Simulation summary

tetragonal KBiNb2O6 in P4/mmm, tetragonal, P = 10 GPa
functional: SCAN
density of states within about 0.2 eV of the Fermi level: 0.397 states/eV per atom

hexagonal ThNi2 in P6/mmm, hexagonal, at the lattice parameters of ThCu2
functional: DFT (PBEsol)
density of states within about 0.2 eV of the Fermi level: 1.179 states/eV per atom
mean Fermi velocity: 2.612 10⁵ m/s
largest spin moment on one atom: 0.000 μB